Simulation summary

crystal	symmetry	functional	result
Ti7Al6	R-3m	r2SCAN meta-GGA	R(450 nm) 51 %; R(550 nm) 56 %; R(633 nm) 60 %; R(650 nm) 60 %
RhTeS₂	R-3m, #166	r2SCAN meta-GGA	DOS(E_F) 0.29 per eV per atom
Y₅Te₈	C2/m, #12	r2SCAN+rVV10	average Y Bader charge 1.84 e; average Te Bader charge -1.15 e
Ti2RuPt5	Pbam	r2SCAN meta-GGA	shear modulus G 138 GPa; Young modulus 353 GPa; negative ratio of transverse to axial strain 0.28; mass density 16.4 g/cm³; B 263 GPa; elastic anisotropy index Aᵁ 0.25
BaAtF	P4/nmm, #129	r2SCAN+rVV10	average Ba Bader charge 1.59 e; average At Bader charge -0.72 e; average F Bader charge -0.87 e
Pd	Im-3m	r2SCAN meta-GGA	R(450 nm) 63 %; R(550 nm) 70 %; R(633 nm) 76 %; R(650 nm) 77 %
C₇H₁₃N₃O₅	P2₁, #4	HSE06 hybrid DFT	calculated smallest direct band-gap energy E_g,dir 5.49 eV; calculated E_gap with SO coupling 5.48 eV
Fr₂NaAlP₂	Ibam, #72	HSE06 hybrid DFT	calculated E_g 1.92 eV
BaPt₂Sn	Pmmn, #59	r2SCAN meta-GGA	per-atom electron population of the occupied Ba(5p) states 6.0; centre of gravity of the occupied Ba 5p states with respect to the Fermi energy -13.87 eV; per-atom electron population of the occupied Pt(5d) states 9.2; centre of gravity of the occupied Pt 5d states with respect to the Fermi energy -3.21 eV; per-atom electron population of the occupied Sn(5s) states 1.5; centre of gravity of the occupied Sn 5s states with respect to the Fermi energy -8.20 eV
GaSiPS	P3m1, #156	r2SCAN meta-GGA	r2SCAN E_g w/o SOC 1.26 eV
Ag₂PdRuF₈	P-1, #2	r2SCAN meta-GGA	VB1–VB2 splitting in the spin channel of the VBM 0.00 eV
LaZnSn₂	P4/nmm, #129	r2SCAN meta-GGA	shear modulus G 31.9 GPa; Young modulus 80.9 GPa; negative ratio of transverse to axial strain 0.27; mass density 7.05 g/cm³; B 57.6 GPa; elastic anisotropy index Aᵁ 0.69
CdPd₃O₄	Pm-3n, #223	r2SCAN meta-GGA	elastic stiffness C11 286 GPa; elastic stiffness C12 147 GPa; elastic stiffness C44 36.0 GPa
SrNi₂Ga₉	P6/mmm, #191	r2SCAN meta-GGA	per-atom electron population of the occupied Ni(3d) states 8.8; centre of gravity of the occupied Ni 3d states with respect to the Fermi energy -3.00 eV; per-atom electron population of the occupied Ga(4s) states 1.1; centre of gravity of the occupied Ga 4s states with respect to the Fermi energy -6.61 eV; per-atom electron population of the occupied Ga(4p) states 2.1; centre of gravity of the occupied Ga 4p states with respect to the Fermi energy -4.28 eV
V₂CrIr₂CuAl₂	P-4m2, #115	r2SCAN meta-GGA	per-atom electron population of the occupied V(3d) states 3.8; centre of gravity of the occupied V 3d states with respect to the Fermi energy -2.53 eV; per-atom electron population of the occupied Cr(3d) states 5.2; centre of gravity of the occupied Cr 3d states with respect to the Fermi energy -2.09 eV; per-atom electron population of the occupied Ir(5d) states 8.0; centre of gravity of the occupied Ir 5d states with respect to the Fermi energy -3.98 eV
AcInTe2	R-3m	r2SCAN+SOC	VB spin splitting 0.00 meV; valence-band spin-splitting coefficient α 0.00 eV Å; SOC-induced conduction-band spin splitting 0.00 meV; spin-splitting parameter α of the conduction band 0.00 eV Å
double perovskite La₂MgGeO₆	-	r2SCAN meta-GGA	electron effective mass 2.00 m₀
Sr4SeS3	P4/mmm	r2SCAN+rVV10 shifted to the HSE06 gap	direct optical absorption onset E_onset at 1 μm⁻¹ 3.79 eV; calculated absorption onset relative to the band gap 0.52 eV; direct optical absorption onset E_onset at 10 μm⁻¹ 3.97 eV; optical absorption coefficient for vertical transitions at a wavelength of 589 nm 0.00 per μm; ideal PCE at 0.5 μm absorber thickness (direct transitions only) 0.6 %
K₆EuBr₈	Fm-3m, #225	r2SCAN+rVV10	average volume per atom 37.1 Å³ per atom
La₆AuSe₅	C2/m, #12	r2SCAN+rVV10	enthalpy of formation -2.03 eV/atom
Ca2Ru2Ge2C	C2/m	r2SCAN meta-GGA	volume-specific absorption cross-section σ_abs/V of a small sphere in H₂O (400–700 nm) 15 μm²/μm³; volume-specific absorption cross-section σ_abs/V of a small sphere in H₂O (700–1350 nm) 6.8 μm²/μm³
RbCrSnS₄	Pm, #6	r2SCAN+rVV10	per-atom electron population of the occupied Rb(4p) states 6.0; occupied Rb 4p band center relative to the valence band maximum -10.54 eV; per-atom electron population of the occupied Cr(3d) states 4.6; occupied Cr 3d band center relative to the valence band maximum -1.68 eV; per-atom electron population of the occupied Sn(5s) states 1.2; occupied Sn 5s band center relative to the valence band maximum -7.71 eV
Zr4C3As	P63/mmc	r2SCAN meta-GGA	average volume of zirconium atoms by Bader partitioning 12.2 Å3; average volume of carbon atoms by Bader partitioning 15.2 Å3; average volume of arsenic atoms by Bader partitioning 23.4 Å3
Y2CuZn3	Pmm2	r2SCAN meta-GGA	bulk modulus B_0 76 GPa